{"formula": "P4/mmm Sr2Nb5O9 (001) on an Imma Zn2SnO4 (010) [spinel (110)] substrate", "xc": "r2SCAN+rVV10", "minimum distance across the interface d_min [Å]": 2.40, "interface dipole [eV]": -2.94}